First-principles data

According to r2SCAN, GaSb (No. 205) has a density of states within about 0.4 eV of the Fermi energy of 0.135 states/eV per atom.
According to optB86b-vdW, Sn2VMo2Te10 (No. 164) has a density of states within about 0.4 eV of the Fermi energy of 0.875 states/eV per atom, a spin polarisation near the Fermi level of 15.57 % and a maximum site-projected spin moment of 1.538 μB.
At the BEEF-vdW level, MnRh2Ge4 (P4/mmm) shows a density of states within about 0.4 eV of the Fermi energy of 0.637 states/eV per atom.
According to r2SCAN, TaMn3Pd12 (No. 123) has a density of states within about 0.4 eV of the Fermi energy of 0.607 states/eV per atom, a spin polarisation near the Fermi level of -10.07 % and a maximum site-projected spin moment of 4.182 μB.
According to LDA (VWN), Fe2IrZn (Cmmm) (spins parallel) has a density of states within about 0.4 eV of the Fermi energy of 0.991 states/eV per atom, a spin polarisation near the Fermi level of -25.14 % and a maximum site-projected spin moment of 2.264 μB.
At the rev-vdW-DF2 level, SbTeSe4 (No. 5) shows a density of states within about 0.4 eV of the Fermi energy of 0.367 states/eV per atom and an energy relative to the P2/m ordering of 0.335 meV atom⁻¹.
At the BEEF-vdW level, Mn2Ga3 (No. 164) (alternating spin-up and spin-down (11-20) planes) shows a density of states within about 0.4 eV of the Fermi energy of 0.844 states/eV per atom and a maximum site-projected spin moment of 1.941 μB.
According to r2SCAN, Mg4ZrTaFe2Rh8 (No. 139) (remark: doubtful: the average over energy may be far from the value at the Fermi level itself, and can even change the other way) has a density of states within about 0.4 eV of the Fermi energy of 0.272 states/eV per atom and a spin polarisation near the Fermi level of -13.59 %.
At the PBEsol level, Y5S6 (No. 12) (under +2.25% shear between [010] and [001]) shows a density of states within about 0.4 eV of the Fermi energy of 0.346 states/eV per atom, a strain energy of 1.707 meV atom⁻¹ and a shear component of the stress tensor of 1.115 GPa.
According to HISS, Co5CuAg6 (No. 65) has a density of states within about 0.4 eV of the Fermi energy of 0.230 states/eV per atom, a spin polarisation near the Fermi level of -13.28 % and a maximum site-projected spin moment of 2.385 μB.
At the r2SCAN level, FePdB2 (No. 74) (alternating spin-up and spin-down (010) planes) shows a density of states within about 0.4 eV of the Fermi energy of 0.379 states/eV per atom and a maximum site-projected spin moment of 1.664 μB.
According to r2SCAN, Ta2Ir12AlGa (I4/mmm) has a density of states within about 0.4 eV of the Fermi energy of 0.679 states/eV per atom.
According to PBEsol, La2SbTe (No. 67) has a density of states within about 0.4 eV of the Fermi energy of 0.499 states/eV per atom, a Voigt–Reuss–Hill shear modulus of 29.95 GPa, a Hill Young's modulus EH of 76.95 GPa, a Poisson's ratio (Hill) of 0.285, a longitudinal wave velocity of the polycrystalline aggregate of 3.883 km s⁻¹ and a transverse wave speed cT in a polycrystalline solid of 2.130 km s⁻¹.
According to HSE12, RhSn2 (No. 64) (+2% biaxial strain parallel to (010), zero out-of-plane strain) has a density of states within about 0.4 eV of the Fermi energy of 0.278 states/eV per atom, a strain energy of 13.13 meV atom⁻¹ and an average in-plane stress (tensile positive) of 5.067 GPa.
According to PBEsol, Hf5Sb4 (No. 193) has a density of states within about 0.4 eV of the Fermi energy of 0.555 states/eV per atom, a Voigt–Reuss–Hill shear modulus of 53.92 GPa, a Hill Young's modulus EH of 140.9 GPa, a C11 of 194.9 GPa, a C12 of 102.4 GPa and a C13 of 68.54 GPa.
At the vdW-DF-C09 level, Al3B4N6As (No. 160) shows a density of states within about 0.4 eV of the Fermi energy of 0.055 states/eV per atom.